Simulation summary

process C3F6(g) + e⁻ → CF3CCF2⁺(g, rearranged) + F(g) + 2e⁻, parent molecule: hexafluoropropene; PBE0-D3(BJ)//ωB97X-D3(BJ); E_th (thermochemical, 0 K): 12.63 eV
wurtzite AlN with Mg on 8.33% of the cation sites and Hf on 8.33% of the cation sites, (0001) film at 0% biaxial strain, one quasi-random Al40Mg4Hf4N48 cell; DFT (LDA) (remark: not checked against measurements); unit-cell parameter a: 3.155 angstrom; c-axis lattice constant: 4.961 angstrom
V_O with 2 N substituting for 2 adjacent O, near the amorphous HfO2/amorphous In3GaZn2O8 interface, at a depth of 0.5 Å in amorphous In3GaZn2O8 from interface 1; HISS (remark: one site in one model; a metastable level in HSE06; the glass itself may hold the carrier; the same calculation in HSE06 missed its lab check); thermodynamic charge-state transition energy (0/-1) measured from the valence band top of amorphous In3GaZn2O8: 3.06 eV; thermodynamic charge-state transition energy (-1/-2) measured from the valence band top of amorphous In3GaZn2O8: 2.69 eV
Si, complex formed by a substitutional Au impurity and a substitutional Al impurity (Au_Si–Al_Si), charge -1, spin 1/2, about Cs symmetry, nucleus: Si with 4 Si at 2.36 Å, 3.82 Å from the atom with the most spin, mean of 2 alike; PBEsol on HSE06 geometries; integrated spin magnetization in the atom's Voronoi volume: 0.031 electrons